Simulation summary

Formula  Case  Theory  Remark  C 1s core-level binding energy (CLBE, from the surface's pre-adsorption vacuum level, aligned to one measured peak) [eV]
Si(100)-(2×1), with one H on each dimer atom  C atom (in C4H10Al; bonded to 2 H, C and Al; one of 2 alike) of the adsorbed product of the step Si-H* + AlEt3 → Si-AlEt2* + C2H6, coverage 0.85 per nm²  HSE06 ΔSCF on r2SCAN+rVV10 geometries  its lab check passed, but had no case like this; the product may have lower forms  288.36